Calculated properties

Compound, Space group, System, Functional, Remark, Result
magnesium copper arsenide MgCuAs, "P63mc, #186", "(10-10) facet, film thickness 14.2 Å", vdW-DF, -, work function 4.48 eV
HfPtSe2Te2, "P-3m1, #164", "neutral selenium antisite on the hafnium site, 24-atom cell, μi = μi(pure element)", rVV10, -, formation energy 3.38 eV
copper scandium indium oxide Cu3ScIn2O6, "C2/m, #12", -, AM05, -, bulk modulus 128 GPa
InTaO4, C2/m, "W substituting for Ta, 1 in 6", r²SCAN, -, calculated widest gap near the Fermi level 3.032 eV; calculated gap between filled and empty levels 0.914 eV
SrLaRh5As2, P4/mmm, "Gd substituting for La, 1 in 4", PET-OMat-S (machine-learned potential), -, substitution energy -0.08 eV
Si7C, I-42m, "(100) surface, 7.8 Å film", r²SCAN, -, mean distance to the nearest neighbour 2.111 Å; distance between the film's outermost nuclei 6.015 Å; shortest distance between two atoms 1.939 Å
Ruddlesden–Popper O7Sr3Ti2, "I4/mmm, #139", "molybdenum dopant on a strontium site (12-fold site), with 16.7% molybdenum", r²SCAN, doubtful: the cell isn't fully relaxed, net spin moment of the cell 2 μB; largest spin moment on one atom 1.392 μB
AuGaSe2, Pna21, -, PBEsol, -, mean electron effective mass 0.24 electron masses
LaAu4Sb, F-43m, "neutral La vacancy, 24-atom cell", PBEsol, -, density of states within about 0.4 eV of the Fermi level 0.368 states/eV per atom
fergusonite yttrium orthoniobate, "C2/c, #15", "sodium dopant on a niobium site, substitution level 1/4", optPBE-vdW, -, net spin moment of the cell 4 μB; largest spin moment on one atom 0.623 μB
intermetallic MoPtPdNi, "P4mm, #99", "(110) facet, film thickness 7.7 Å", r2SCAN+rVV10, -, density of states within about 0.2 eV of the Fermi level 1.099 states/eV per atom
Ba2Br5PSr2, "Immm, #71", -, DD-r2SCANH, -, calculated band gap 3.57 eV
Y2Cu4GaAl3, P-4m2, "neutral Al-on-Y antisite, 30-atom cell, from the pure elements", r²SCAN, -, formation energy 3.10 eV
Mg2LaZn2Sn2, -, "(11-20) film, about 9 Å thick (on the ordered crystal's own axes), with Cd for the outermost Mg", HSE06, -, calculated band gap 0.00 eV
Al3As4In5Sb4, "R3m, #160", "neutral oxygen at an interstitial site, 48-atom cell, μi = μi(pure element)", SCAN+rVV10, doubtful: it includes the strain energy of another functional's geometry, formation energy -1.23 eV
Z phase (CrNNb), -, "copper dopant on a chromium site, substitution level 1/8", r²SCAN, -, lattice constant a 3.010 Å; lattice constant c 7.380 Å; mean distance from the doped site to its nearest neighbour 2.222 Å; change in volume per atom 0.402 %